Calculated properties

Calculations on Ge2Hf3 (#127) (r2SCAN-relaxed structure) with r²SCAN+SOC yield a ⟨vF⟩ of 3.80 ×10⁵ m/s.
Calculations on the gas-phase reaction Ru(dmpd)2 + Si(NH2)4 → Ru(NHSi(NH2)3)(dmpd) + Hdmpd (second reactant: a molecular model of an amino group; surface modeled: silicon nitride; Hdmpd: 2,4-dimethyl-1,3-pentadiene, dmpd: 2,4-dimethylpentadienyl) with PW6B95-D3(BJ)//ωB97X-D3(BJ) (remark: not checked against measurements; the saddle lies below the separated products) yield a ΔH‡ (298 K, singlet path, vs. separated reactants) of 81.9 kJ mol⁻¹.
With RPBE//rev-vdW-DF2, we obtain for the transfer of one chlorine atom from adsorbed Mo(NH3)Cl5 to the Mo/N-terminated β-Mo2N(001) surface to leave adsorbed Mo(NH3)Cl4 (remark: this method puts whole depositions too far uphill) a reaction energy for separately adsorbed reactants and products of -2.41 eV.
Calculations on HCl adsorbed on bare zinc-blende ZnS(110) (molecular adsorption, coverage 0.82 nm⁻²) with rev-vdW-DF2//r²SCAN+rVV10 (remark: the same calculation in r2SCAN+rVV10 missed its lab check) yield an adsorption energy E_ads (negative = exothermic) of -0.51 eV.
Calculations on gaseous PO(OH)2 (name: dihydroxooxophosphorus) with ωB97M-V//ωB97X-D3(BJ) yield a cation relaxation energy (E_relaxed − E_neutral geometry) of -1.49 eV and an E(anion, optimized) − E(anion, neutral geometry) of -1.03 eV.
With transition-state theory on r²SCAN+rVV10, we obtain for the reaction [C8H17S]* + Hf(NMe2)4 → NMe2* + [C8H17S]Hf(NMe2)3 (Hf(NMe2)4 = tetrakis(dimethylamido)hafnium) at a full inhibitor layer of 1-octanethiol (bound by OctSH → C8H17S* + ½ H2; 6.1 per nm²), less one molecule per cell, on pristine Cu(111) (supercell area 1.48 nm², p_gas = 10 Pa) (remark: not checked against measurements; from a constrained structure, not a true saddle; with estimated vibrations) a log10 of the prefactor of the reaction from the adsorbed state in s⁻¹ at 250 °C of 9.9 and a log10 of the surface reaction rate constant relative to the adsorbed state, k in s⁻¹, T = 250 °C of -43.7.
With r²SCAN on r²SCAN+rVV10 geometries, we obtain for a C atom (in C12H13Ru; bonded to H and 2 C, and to Ru of the surface; one of 2 alike) of reacted (benzene)(1,3-cyclohexadiene)ruthenium (split into C12H13Ru (on Al and Ru) and H (on Ru)) on bare RuAl(110) surface (adsorbate coverage of 1.00 per nm²) (remark: other products may be lower) a ground-state q_Bader(C) of -0.10 e, a Bader charge on C in the core-hole state, including the charge of the hole of -1.21 e, an adsorbate's uptake of Bader electrons in response to core ionisation (overstates the charge transfer) of 0.88 and a range (max − min) of C 1s shifts over like atoms in the initial-state approximation of 0.11 eV.
With r2SCAN meta-GGA, we obtain for B on Hf's site in monoclinic HfO2 (P21/c) (charge 0, C1 symmetry, local vibrational mode: the 2nd highest of 3) (remark: its lab check passed, but had no case like this) a ¹¹B→¹⁰B isotope shift of the harmonic frequency for the defect's B atom of 38.2 cm⁻¹.
With rev-vdW-DF2, we obtain for Ta((CH3)3CN)(N(CH3)2)2 adsorbed on N-terminated ε-TaN(10-11) (remark: this method missed its lab check) a formation energy relative to Ta(s), CH4(g), NH3(g) and H2(g) of 1.71 eV.
Calculations on the Al(CF3)Cl + Cl⁺ + 2e⁻ channel in the electron ionization of gas-phase Al(CF3)Cl2 with CCSD(T)//ωB97X-D3(BJ) (remark: not checked against measurements) yield a 0 K thermochemical threshold energy of 17.91 eV.
Calculations on Mg on Ga's site next to a vacancy of N in wurtzite GaN (P63mc) (charge +1, spin 1/2, about Cs symmetry, nucleus: Ga with 4 N at 1.93 to 1.98 Å, 3.06 Å from the atom with the most spin, mean of 2 alike, the higher in isotropic coupling's size of 2 such) with HSE06 hybrid DFT (remark: this charge is never the stable one; rough, as it's sensitive to the k-mesh; the isotropic part lacks core polarization) yield a Fermi contact term for ⁶⁹Ga of 24.8 MHz and a Ga-69 dipolar hyperfine constant A_dip (A∥ = A_iso + 2A_dip) of 1.67 MHz.
Calculations on a free-standing (010) film of 6 cation layers cut from monoclinic (P21/c) Hf0.5Zr0.5O2 (Hf and Zr in alternate planes, with 2 × (O replaced by 2 F) on each face per 27 Å² cell) with r²SCAN+rVV10 (remark: not checked against measurements) yield an effective CN in cation plane 1, numbered from the surface inward and averaged over both faces of 6.5, an effective CN in cation plane 2, numbered from the surface inward and averaged over both faces of 6.7 and an effective CN in cation plane 3, numbered from the surface inward and averaged over both faces of 6.7.
Calculations on the lithium–silicon complex (Li_Zn–Si_Ga) in GaInO4Zn (#10) (Ga and Zn ordered in rows, charge +1, spin 1/2, about C1 symmetry, nucleus: Ga with 4 O at 1.84 to 1.87 Å, 2.66 Å from the atom with the most spin) with DD-PBE0 on HSE06 geometries (remark: the isotropic part lacks core polarization) yield a Fermi contact term for ⁶⁹Ga of -31.3 MHz and a Ga-69 dipolar hyperfine constant A_dip (A∥ = A_iso + 2A_dip) of -0.23 MHz.
Calculations on TiBr4 + N2H4 → Ti(NH2NH)Br3 + HBr (gas-phase protonolysis) with transition-state theory with Eckart tunneling on r²SCAN-D4//ωB97X-D3(BJ) (remark: the same calculation in ωB97M-V missed its lab check on rates; one step's saddle wasn't found in DFT) yield a log10(k∞/cm³ molecule⁻¹ s⁻¹) at 100 °C of -10.9, a log10(k∞/cm³ molecule⁻¹ s⁻¹) at 200 °C of -11.5, a log10(k∞/cm³ molecule⁻¹ s⁻¹) at 300 °C of -11.8 and a log10(k∞/cm³ molecule⁻¹ s⁻¹) at 400 °C of -12.1.
With a mean-field microkinetic model on optB88-vdW//rev-vdW-DF2 (worse than guessing on published processes), we obtain for the Co(acac)2/purge/AlI3/purge/H2/purge sequence for thermal ALD of CoAl on Al/Co-terminated CoAl(110) (doses: 10 Pa for 2 s then 100 Pa for 10 s then 100 Pa for 10 s, with 5 s purges, acac: acetylacetonate) (remark: this model missed its lab check; the model has no sink for the precursor's carbon, so any that stays limits growth; no growth of CoAl, with solid Al2O3 favoured; that may be false, as this functional puts deposition too far uphill) a net areal density of Al atoms added per cycle at 100 °C of 0.00 atoms/nm², a net areal density of Co atoms added per cycle at 100 °C of 0.00 atoms/nm², a net areal density of Al atoms added per cycle at 200 °C of 0.00 atoms/nm², a net areal density of Co atoms added per cycle at 200 °C of 0.00 atoms/nm², a net areal density of Al atoms added per cycle at 400 °C of 0.082 atoms/nm² and a net areal density of Co atoms added per cycle at 400 °C of 0.082 atoms/nm².
With scalar-relativistic r²SCAN, we obtain for a two-atom system of uncharged Ba and Lu in free space (lowest-lying state found, unrestricted orbitals) a number of excess majority-spin electrons at a distance of 0.4 Å of 1, a number of excess majority-spin electrons at a distance of 0.45 Å of 1, a number of excess majority-spin electrons at a distance of 0.7 Å of 1, a number of excess majority-spin electrons at a distance of 0.8 Å of 1, a number of excess majority-spin electrons at a distance of 0.9 Å of 1 and a number of excess majority-spin electrons at a distance of 1 Å of 1.
With ωB97M-V//ωB97X-D3(BJ), we obtain for gaseous Ga(CF3) (name: (trifluoromethyl)gallium) (remark: not checked against measurements) an IP_ad of 8.52 eV, a vertical EA of 0.48 eV, an EA_ad of 0.58 eV and a vertical photodetachment energy of the anion of 0.63 eV.
With ωB97X-V, we obtain for the gas-phase oxidative-addition TS for W(CO)5 + Si2H6 → W(SiH3)2(CO)5 (singlet reaction channel) a magnitude of ν_imag of 208 cm⁻¹ and a net Hirshfeld charge on the first reactant moiety of -0.06 e.
With HSE06 hybrid DFT, we obtain for a substitutional iridium impurity at the germanium site in zinc-blende Ge0.5Si0.5 (#216) (remark: not converged with the cell's size) a ZPL (h⁺ capture at q = -1) of 0.71 eV.
Experimentally, Pt2Si (I4/mmm) has a work function of 5.6 eV (approximate mid-value of reported values). With rev-vdW-DF2, we obtain for a (213) slab of Pt2Si (#139) (outer planes as cut: Si/Pt/Pt/Si at depths of 0.0/0.3/1.0/1.3 Å, axes: 4.0 × 4.0 × 6.0 Å) (remark: not checked against measurements) a work function φ of 5.21 eV.
Calculations on the reaction C5H10F3OSi* + H* → C5H11F3OSi at a full inhibitor layer of (dimethylamino)dimethyl(3,3,3-trifluoropropyl)silane (bound by SiMe2(C2H4CF3)(NMe2) + H* → SiC5H10F3* + C2H7N; 1.8 per nm²) on amorphous Al2O3 film surface with an areal OH density of 7.2/nm² (1.11 nm² periodic slab model) with HSE06-D3(BJ)//r²SCAN+rVV10 (remark: r2SCAN+rVV10 missed its lab check on layers' densities and losses; one patch of a glass that a learned potential made; the slab has a lower form) yield an activation energy of 1.31 eV, a reaction energy to the adsorbed products of 1.26 eV, a reaction energy with products at infinite separation of 2.50 eV and a product desorption energy of 1.24 eV.
With transition-state theory on ωB97M-V//r²SCAN+rVV10, we obtain for the reaction Si2H6(g) + H* → SiH3* + SiH4(g) (exchange with a surface group; the molecule's Si atom gives one of its own H atoms to the leaving group, and takes the surface's) at a surface Si atom on Si(111):H (1.15 nm² simulation cell) (remark: not checked against measurements; a higher saddle may lie on the way) a base-10 logarithm of the per-site rate (s⁻¹, per free site) of barrier crossing from the gas at 1 Torr and 400 °C of -8.6, a base-10 logarithm of the per-site rate (s⁻¹, per free site) of barrier crossing from the gas at 1 Torr and 600 °C of -6.0, a base-10 logarithm of the per-site rate (s⁻¹, per free site) of barrier crossing from the gas at 1 Torr and 800 °C of -4.2, a base-10 logarithm of the per-site rate (s⁻¹, per free site) of barrier crossing from the gas at 1 Torr and 1000 °C of -3.0, a log10[k(400 °C)/s⁻¹], starting from the adsorbed state of -0.8 and a log10[k(600 °C)/s⁻¹], starting from the adsorbed state of 2.1.
With r²SCAN+rVV10, we obtain for a free-standing (010) film of 8 cation layers cut from polar orthorhombic (Pca21) ZrO2 (polar axis c, with 2 × (O replaced by 2 F) on each face per 27 Å² cell) (remark: not checked against measurements) an average metal–fluorine bond distance for surface F bonded to 2 cations of 2.14 Å and an average Bader charge on surface F atoms bonded to 2 cations of -0.75 e.
With r²SCAN with semicore states, we obtain for a Ga atom (bonded to 4 O at 1.85 to 1.90 Å) in amorphous phase of In-Ga-Zn-O with 3:1:2 cation stoichiometry (defect-free, melt-quenched sample 6) (remark: such values missed their lab check; a learned potential made the glass) a nuclear quadrupole coupling constant C_Q of ⁷¹Ga of 16.2 MHz.